formula  space group  case  theory  remark  result
hydroxylated monoclinic-phase HfO$_{2}$ ($\bar{1}$11), OH site density 2.3 per nm² terminal plus 2.3 per nm² bridging  -  reaction O-Ta(NtBu)(NEt2)2* + H2O → O-Ta(NtBu)(NEt2)(OH)* + HNEt2 (co-reactant's ligand exchange; following O-H* + Ta(NtBu)(NEt2)3 → O-Ta(NtBu)(NEt2)2* + HNEt2; the grafted Ta is bonded to two O of the surface), 1.31 nm² cell  HSE06-D3(BJ)//r2SCAN+rVV10  not checked against measurements  E$_{ads}$ of the unreacted molecule (negative = bound) -1.17 eV; reaction energy ΔE, separated reactants → separated products -0.72 eV; reaction energy ΔE, separated reactants → separated products, at the most favorable site found -0.91 eV; reaction energy excluding product desorption (separated reactants to adsorbed products) -1.02 eV; energy of desorption of the gaseous product 0.30 eV
initially bare anatase TiO2(001), after adsorbing 0.8 HF per nm²  -  1.28 nm² cell  r2SCAN+rVV10  a rebuilt layer, which a real surface needn't reach; the starting surface has a lower form  vacuum level shift relative to the unmodified surface, referenced to the electrostatic potential deep in the slab 0.49 eV
the reaction AlH2(EtCp)* → AlH2* + (EtCp)* on Al/Ru-terminated RuAl(110)  -  -  r2SCAN+rVV10//rev-vdW-DF2  this method puts whole depositions too far uphill; an adsorbate's ring lies on the surface, and has nearly left its metal; the slab's lower magnetic state isn't used  reaction energy with each species adsorbed separately 0.04 eV
OH/H-terminated Si(100)-(2×1) (one of each per dimer, all OH on the same side of the dimer row)  -  band of the bend of SiH bonded to three Si (2 modes per cell) at the reacting site after the step O-H* + O-HfCl3* → (O)2HfCl2* + HCl (earlier: HfCl4 binds at O-H and loses Cl as HCl), 1.2 nm² cell  rev-vdW-DF2  the product may have lower forms  intensity-weighted centroid of the harmonic frequencies 589 cm-1
SiHOCH$_{3}$(ads) → CH$_{3}$O(ads) + SiH(ads) on ZrSi$_{2}$(021) (Si termination, axis order c < a < b)  -  -  harmonic transition-state theory on rev-vdW-DF2  this method missed its lab check on barriers  log10 of the forward rate constant in s⁻¹ at 200 °C 8.4; log10 of the forward rate constant in s⁻¹ at 300 °C 9.3; log10 of the forward rate constant in s⁻¹ at 400 °C 9.9; log10 of the reverse rate constant in s⁻¹ at 300 °C, per site at unit coverages 1.2
W substituting for Al at the Σ9 (221)[1-10] symmetric tilt grain boundary in CsCl-type NiAl  -  substituting for Al 2.7 Å from the boundary plane, one solute atom per 0.74 nm²  DFT-r2SCAN  not checked against measurements  bulk-to-segregation-site energy difference for the solute, substitutional in bulk NiAl as reference (negative = exothermic segregation) -0.62 eV
α-Al2O3  R-3c  In on Al's site, net spin 1 μB at charge -1 and 0 μB at charge -2  DD-r2SCAN  one charge is never the lowest (negative U); such barriers missed their lab check, and real ones can be far lower  classical activation energy for electron capture at charge -1, from the CC diagram 0.00 eV; Marcus barrier for electron capture in charge state -1 0.00 eV
interstitial H near the interface of SiO2 on relaxed Si0.5Ge0.5(001)  -  8.6 Å into the Si0.5Ge0.5 from interface 1, bonded to 2 Si at charge +1, bonded to 1 Si at charge -1  DFT-HSE06  one site in one model; this method missed its lab check  effective correlation energy U (negative for negative-U behavior), charge state 0 -0.56 eV
amorphous HfF$_{4}$  -  ligand transfer F* + Al(C2H5)3 → C2H5* + AlF(C2H5)2, which hands C2H5 to a top Hf atom (originally bonded to 6 F), 1.39 nm² cell  ωB97M-V//r2SCAN+rVV10  not checked against measurements; one site of one small amorphous model  energy of the deepest well located, relative to the separated reactants -1.97 eV; E(separated products) − E(most strongly bound state found) 2.10 eV
reaction Ti(N(CH3)2)2Cl2* → Ti(N(CH3)2)Cl2* + N(CH3)2* on Al-terminated Al3Ti(110) precovered with 8.6 Cl per nm²  -  1.4 nm² cell  harmonic transition-state theory on RPBE//rev-vdW-DF2  the surface itself rearranges; the program warned about an electronic state; may include a further rebuilding of the surface; the layer is metastable; only an estimate, as no saddle converged; may be too fast, as any rise to the separated fragments isn't counted; the reactant is unbound in this method, so this means little  log10 of the forward rate constant in s⁻¹ at 200 °C -16.3; log10 of the forward rate constant in s⁻¹ at 300 °C -10.8; log10 of the forward rate constant in s⁻¹ at 400 °C -6.9
hexagonal niobium nitride (NbN)  P$\bar{6}$m2, no. 187  carbon trapped by the niobium vacancy  r2SCAN+rVV10 on rescaled r2SCAN geometries  not checked against measurements  base-10 logarithm of the number of vacancies per host atom needed to bind half of the carbon atoms at 100 °C -30.7; base-10 logarithm of the number of vacancies per host atom needed to bind half of the carbon atoms at 400 °C -17.1; base-10 logarithm of the number of vacancies per host atom needed to bind half of the carbon atoms at 800 °C -10.9
a-GaZnO (Ga:Zn = 5:1)  -  Zn atom (with a share of the trapped electrons; neighbours O at 2.00, 2.08 and 2.18 Å; nearest metal Ga at 2.51 Å; 2.6 Å from the defect) at interstitial H (charge -1; as a hydroxyl; nearest metals Ga at 2.4 Å, Ga at 2.6 Å, Zn at 2.6 Å, Ga at 2.7 Å and Zn at 2.9 Å)  DFT-r2SCAN  not checked against measurements; a learned potential made the glass; metals trap two of the electrons; includes a lasting rearrangement of the glass; without the cell's charged background, about 0.2 eV higher per unit of positive charge; with the core hole its sign may differ  initial-state ΔBE(Zn 1s) vs. the Zn mean in the defect-free film 1.30 eV; Zn 1s binding energy shift without final-state effects, relative to the same atom in the absence of the defect 0.90 eV